Crystal & Case & lab value & Method & Remark & Result \\
\hline
AlAs(110) (F-43m)/Ga2AsP(112) (P-4m2) [zincblende (110)] junction, fit 2 & - & - & r2SCAN+rVV10 with HSE06 band edges & not checked against measurements & Ev(AlAs) - Ev(Ga2AsP) -0.38 eV; Ec(AlAs) - Ec(Ga2AsP) -0.16 eV \\
La on GaP(110) & - & - & r2SCAN with HSE06 band edges & this method failed a lab check: a barrier's change between two contacts on one III–V crystal; this method failed a lab check: a barrier's change between two nitrides or other such compounds on Si or Ge & Ec − EF at the interface 0.99 eV; EF − Ev at the interface 1.25 eV \\
I4/mmm Sm2O2Te(103) on F-43m GaAs(110) & - & - & r2SCAN+rVV10 with HSE06 band edges & 4f levels left out & Ev(Sm2O2Te) - Ev(GaAs) -0.25 eV; Ec(Sm2O2Te) - Ec(GaAs) 0.47 eV \\
CdSnP2(110) (I-42d)/CuAlTe2(110) (I-42d) junction, fit 3 & - & - & r2SCAN+rVV10 & this method missed its lab check & Ev(CdSnP2) - Ev(CuAlTe2) -0.47 eV; Ec(CdSnP2) - Ec(CuAlTe2) -1.20 eV \\
Al0.875Ga0.125As0.8125Sb0.1875/Hg0.4375Mg0.5625S0.75Se0.25 heterojunction on InP(110) & - & - & HSE06 + SOC & this method failed a lab check: barrier for electrons & Ec(Hg0.4375Mg0.5625S0.75Se0.25) - Ec(Al0.875Ga0.125As0.8125Sb0.1875) -0.990 eV \\
Pb contact on GaAs(110) & - & - & r²SCAN & - & interfacial energy σ 0.67 J/m2 \\
Mo0.75W0.25S2 on HfS2 & - & - & HSE06 with r2SCAN's spin-orbit shift & - & computed Eg(HfS2) 2.007 eV; computed Eg(Mo0.75W0.25S2) 2.064 eV \\
Ti contact on CdTe(001) & - & Ti on CdTe: Schottky barrier for holes 1.15 eV & r2SCAN with HSE06 band edges & this method failed a lab check: a barrier's change between two contacts on one III–V crystal; this method failed a lab check: a barrier's change between two nitrides or other such compounds on Si or Ge & Ec − EF at the interface 0.26 eV; EF − Ev at the interface 0.99 eV \\
Mo3Al2C(110) (P4132)/Lu2Ti2O7(110) (Fd-3m) stack & - & - & r2SCAN+rVV10 with HSE06 band edges & this method failed a lab check: a barrier's change between two metals on one substrate & Ec − EF at the interface 0.52 eV; EF − Ev at the interface 3.76 eV \\
ML MoTe2/Au(111) interface & - & - & r2SCAN+rVV10 with HSE06 band edges & this method failed a lab check: a barrier's change between two contacts, against spectra & Ec − EF at the interface 0.623 eV; EF − Ev at the interface 0.753 eV \\
Mg dissolved in Au & - & - & r²SCAN & - & sensitivity of stacking-fault energy to solute concentration -0.669 mJ/m² per at.%; pure-metal stacking-fault energy 32.428 mJ/m²; ΔV per solute atom -0.884 Å³ \\
R-3m Y2C(10-14) on Pbca ZnAs(100) & - & - & r2SCAN+rVV10 & - & minimum distance across the interface d_min 1.96 angstrom; interface dipole -2.01 eV \\
ZnGeP2(100) (I-42d)/YTaO4(001) (P2/c) junction & - & - & r2SCAN+rVV10 with HSE06 band edges & - & Ev(ZnGeP2) - Ev(YTaO4) 3.93 eV; Ec(ZnGeP2) - Ec(YTaO4) 0.16 eV \\
TiAl(101) on a Zr-terminated SrZrO3(101) substrate & - & - & r2SCAN+rVV10 & this method failed a lab check: a work of adhesion's change between two substrates & work of separation W_sep 1.62 J/m2; min(W_sep, 2γ_metal) 1.62 J/m2; contact angle 102 ° \\
substitutional Sb on the As site at the Pt(001)/GaAs(001) interface & areal density 0.78 × 10¹⁴ cm⁻² & - & r²SCAN & an idealized interface; this method failed its lab check on Si and Ge & impurity segregation energy (interface minus bulk GaAs) -0.21 eV; ΔSBH for electrons (doped − undoped) 0.08 eV \\
ZrO2(100) (P42/nmc) on a BeAl2O4(101) (Pnma) substrate & - & - & r2SCAN+rVV10 & - & work of separation W_sep 2.55 J/m2; minimum distance across the interface d_min 1.56 angstrom; interface dipole 0.32 eV \\
film of crystalline Ta3ScN4 on amorphous HfSiO4, interfacial oxygen 4.5 nm⁻² & - & - & r²SCAN & a learned potential made the glass; this method failed its lab check & effective work function 4.928 eV \\
ZrSe2/W0.75Mo0.25Te2 vdW heterojunction & - & - & HSE06 with r2SCAN's spin-orbit shift & unreliable, as it has next to no gap & computed Eg(Mo0.25W0.75Te2) 1.223 eV; computed Eg(ZrSe2) 1.075 eV \\
CuAlS2(103) (I-42d)/CuBSe2(103) (I-42d) junction & - & - & r2SCAN+rVV10 & not checked against measurements & Ev(CuAlS2) - Ev(CuBSe2) -0.66 eV; Ec(CuAlS2) - Ec(CuBSe2) -0.07 eV \\
Si/Ge0.3125Si0.6875 heterojunction on Si(110) & - & - & HSE06 + SOC & - & Ec(Si0.6875Ge0.3125) - Ec(Si) 0.066 eV; Ev(Si) - Ev(Si0.6875Ge0.3125) -0.341 eV; computed Eg(Si) 1.123 eV; computed Eg(Si0.6875Ge0.3125) 0.848 eV \\
LiRhO2(10-14) (R-3m) on a GeTe(100) (Fm-3m) substrate & - & - & r2SCAN+rVV10 & - & work of separation W_sep 1.38 J/m2; minimum distance across the interface d_min 1.93 angstrom; interface dipole -0.21 eV \\
I4/mmm Pt2Si(112) on R3m BaTiO3(11-20) & - & - & r2SCAN+rVV10 & - & minimum distance across the interface d_min 1.71 angstrom; interface dipole 1.80 eV \\
Ta(110) (Im-3m) on a GaSb(110) (F-43m) substrate & - & - & r2SCAN+rVV10 & this method failed a lab check: work of separation & work of separation W_sep 2.51 J/m2 \\
RhSi contact on BeTe(001) & - & - & r²SCAN & - & interfacial energy σ 1.54 J/m2 \\
Pt(111) on AlF3(01−12) (rhombohedral trifluoride structure) & - & - & r2SCAN+rVV10 & - & equilibrium interface separation deq 2.36 angstrom \\
β-Al1.25In0.5Ga0.25O3/β-Ga1.25Al0.75O3 heterojunction on β-Ga2O3(−201) & - & - & a dielectric-dependent hybrid + SOC & this method failed a lab check: barrier for holes & Ev(β-Al1.25In0.5Ga0.25O3) - Ev(β-Ga1.25Al0.75O3) 0.186 eV \\
Lu3Si5 on Ge(110) & - & - & r2SCAN with HSE06 band edges & - & Ec − EF at the interface 0.37 eV; EF − Ev at the interface 0.29 eV \\
RbBr(110) (Fm-3m)/SiGe(110) (F-43m) junction & - & - & r2SCAN+rVV10 with HSE06 band edges & - & Ev(RbBr) - Ev(SiGe) -3.49 eV; Ec(RbBr) - Ec(SiGe) 0.86 eV \\
Ca0.5Ba0.5TiO3/KTaO3 heterojunction on SrTiO3(001) & - & - & a dielectric-dependent hybrid + SOC & this method failed a lab check: barrier for electrons & Ec(KTaO3) - Ec(Ba0.5Ca0.5TiO3) 0.028 eV \\
LaPt2 on diamond(001) & - & - & r²SCAN & - & interfacial energy σ 4.44 J/m2 \\
Nb3Sn(111) (Pm-3n) on a SrMg2Sb2(0001) (P-3m1) substrate & - & - & r2SCAN+rVV10 & this method failed a lab check: work of separation & work of separation W_sep 1.83 J/m2 \\
CdSnAs2(100) (I-42d)/GaSb(100) (F-43m) junction, fit 2 & - & - & r2SCAN+rVV10 with dielectric-dependent hybrid r2SCAN band edges & not checked against measurements & Ev(CdSnAs2) - Ev(GaSb) -0.44 eV; Ec(CdSnAs2) - Ec(GaSb) -0.83 eV \\